Computed values

loss of O⁻ from gaseous MoO(OH)2⁻ to give Mo(OH)2 / ωB97M-V//ωB97X-D3(BJ) (remark: not checked against measurements) / dissociation energy at 0 K 6.44 eV
clean Ru(0001), reaction HfCl4 → HfCl3* + Cl* at a full inhibitor layer of butanal (bound by butanal → C4H7O* + ½ H2; 3.8 per nm²), less one molecule per cell,, supercell area 1.57 nm², p_gas = 10 Pa / transition-state theory on optB88-vdW//r2SCAN+rVV10 (remark: not checked against measurements; from a constrained structure, not a true saddle; the inhibitors move aside, over an unknown barrier; with estimated vibrations) / Arrhenius activation energy of the reaction from the adsorbed state (250 °C) 0.21 eV / log10 of the rate constant of the reaction from the adsorbed state in s⁻¹ (250 °C) 11.1 / log10 of the reverse rate constant in s⁻¹ (250 °C) 6.8 / log10 of the forward rate per site in s⁻¹, ignoring the reverse reaction (250 °C) 4.1